{"compound": "Zn3SeTe2", "space_group": "P3m1", "system": "+2% equibiaxial strain in (0001), other strain components zero", "method": "HSE06@PBE", "calculated smallest direct gap [eV]": 1.400}
{"compound": "SnNiMn5Ge", "space_group": "Amm2", "method": "GGA-PBEsol", "total magnetic moment per atom [Bohr magnetons per atom]": 1.1}
{"compound": "ordered Hf1.5Zr0.5N", "space_group": "Cc", "method": "GGA-PBE", "cell parameter a [Å]": 6.509, "cell length b [Å]": 10.98, "c-axis length [Å]": 6.175, "density ρ [g/cm3]": 11.60, "average nearest-neighbor distance [Å]": 2.242, "angle β between the conventional lattice vectors a and c [deg]": 121.8}
{"compound": "Cu2TeSe", "space_group": "P-6m2", "system": "-3% biaxial strain in the (0001) plane, other dimensions held", "method": "revPBE", "wavenumber of the lowest-lying optical phonon at the Brillouin zone centre (negative if imaginary) [cm⁻¹]": 88.20}